Crystal; Case; Method; Remark; Result
an O vacancy with added 2 Cl near the interface of amorphous Al2O3 on amorphous InGaZnO4; 0.6 Å into the amorphous Al2O3 from interface 1; TASK; "one site in one model; one charge is only metastable; the glass itself may hold the carrier; its depth differs with its charge; the same calculation in HSE06 missed its lab check"; "transition level above valence band of amorphous InGaZnO4 (+2/+1) -0.16 eV; transition level above valence band of amorphous InGaZnO4 (+2/0) -0.29 eV"
interstitial In near the interface of amorphous SiO2 on amorphous InGaZnO4 (model 2); depth of 0.6 Å in amorphous SiO2 from interface 1, 6 O neighbor(s) in charge state +3, 6 O neighbor(s) in charge state +1; HSE06; "one site in one model; one charge is only metastable; includes a wider rearrangement of the stack; not converged with the cell's size; this method missed its lab check"; "transition level above valence band of amorphous InGaZnO4 (+3/+2) 3.04 eV; transition level below conduction band of amorphous InGaZnO4 (+3/+2) -0.41 eV; transition level above valence band of amorphous SiO2 (+3/+2) 4.48 eV; transition level below conduction band of amorphous SiO2 (+3/+2) 2.99 eV"